Computed values

crystal	space group	system	theory	remark	result
FrB3O5	C2/c	-	r²SCAN	-	mass density 5.11 g cm⁻³; decomposition energy (negative if stable) 64 meV atom⁻¹
Ti36Al20N21	P3m1	-	r²SCAN	-	formation energy -1.31 eV per atom
LiBaScF6	F-43m	-	r²SCAN	-	ion-clamped dielectric constant 2.23; frequency of the lowest-lying optic mode at the zone centre 62 1/cm; highest Γ-point phonon frequency including LO–TO splitting 580 1/cm; mean infrared-active phonon frequency 140 1/cm
chalcopyrite CdSiP2	-	-	r2SCAN+rVV10 with independent particles and HSE06's gap	-	independent-particle electronic dielectric constant 9.16; spread of the absorption onset energy E_onset between polarisations 0.01 eV; photovoltaic efficiency limit for an absorber thickness of 500 nm 6.1 %; α at λ = 589 nm 0.00 per μm
Sc2AlGe	Fm-3m	wavelength: 250, thickness: 10	PBEsol, from the optical spectrum	-	plasma frequency of the conduction electrons 5.24 eV
BaUO2Br6	P1	-	HSE	-	calculated energy band gap 2.82 eV
LiSr2Sn3	Pmmn	-	GGA-PBE	-	formation energy -0.57 eV per atom
Zr2BTe	P6_3/mmc	-	r2SCAN+rVV10	-	mass density 6.90 g cm⁻³; cohesive energy Ec 6.13 eV per atom; electronic DOS g(EF) 0.528 per eV per atom
Pd2O3F2	C2/m	temperature: 300	Boltzmann equation in PET-MAD, on a structure that the potential relaxed and DFT didn't	-	MLIP-BTE fraction of phonon thermal conductivity arising from intermode tunneling at 300 K 1 %; fraction of the scattering of heat-carrying phonons arising from four-phonon (4ph) processes at 300 K in a Boltzmann transport calculation with a machine learning interatomic potential (MLIP) 8 %; MFP below which phonons contribute 50% of κ_lat at 300 K (ML potential, BTE) 43.0 nm
CaMgAu	I4/mmm	-	GGA-PBEsol	-	formation energy -0.60 eV per atom
BaGa	Cmcm	-	r²SCAN	the magnetic order is undecided	magnetization M 0.27 μB per atom
CaMgF4	Cmc2_1	-	HSE	-	calculated smallest valence-to-conduction band separation at the same k-point 9.10 eV
HfTaNb4	P4/mmm	-	r²SCAN	-	mass density 10.84 g cm⁻³; decomposition energy (negative if stable) 37 meV atom⁻¹; electronic DOS g(EF) 1.55 per eV per atom
NaZr2Se3	P-6m2	-	GGA-PBEsol	-	calculated energy band gap 0.00 eV
Cs2SiCl6	Fm-3m	-	r2SCAN+rVV10	-	formation energy -1.89 eV per atom
Zn4Ge3Mo3O16	Pmn21	-	r2SCANh	-	average volume per atom 10.6 A^3/atom